formula & system & functional & remark & Hf 4f7/2 binding energy shift relative to the substrate peak [eV] \\
\hline
amorphous HfO$_{2}$ with 6.7 OH groups/nm² & surface Hf atom (bonded to 6 O, and to N of the adsorbate; 3.8 Å below the adsorbate-free surface's top heavy atom) beside intact adsorbed benzotriazole, adsorbed at a surface density of 0.84 × 10¹⁴ per cm² & HSE06 ΔSCF on r²SCAN+rVV10 geometries & its lab check passed, but had no case like this; one small patch, and a learned potential made the glass; less sure for a transition metal in a compound & -0.25 \\